crystal  system  functional  remark  lower bound on log10(r_uptake on W(110) / r_uptake on SiO2) at 150 °C  lower bound on log10(r_uptake on W(110) / r_uptake on SiO2) at 250 °C  lower bound on log10(r_uptake on W(110) / r_uptake on SiO2) at 350 °C  upper limit of log10(R_W(110)/R_SiO2) for uptake at 150 °C  upper limit of log10(R_W(110)/R_SiO2) for uptake at 250 °C  upper limit of log10(R_W(110)/R_SiO2) for uptake at 350 °C
W(110) (clean) vs. a-SiO2 (4.1 OH nm⁻²)  initial uptake of HfCl4 after the inhibitor 1-hexene (100 Pa; a layer with a one-molecule gap in each cell wherever it stays), precursor at 10 Pa  transition-state theory on optB88-vdW//r²SCAN+rVV10 (no better than guessing on published processes)  r2SCAN+rVV10 missed its lab check on sticking probabilities; first steps on ideal surfaces, not a film's selectivity; one patch of a glass that a learned potential made; the limits are for a further step that takes 1 s or no time; the slab has a lower form; this approach missed its lab check on selectivity; uptake on SiO2 is rough; uptake on W(110) is rough  -2.0  -5.1  -7.0  -0.2  -0.7  -1.2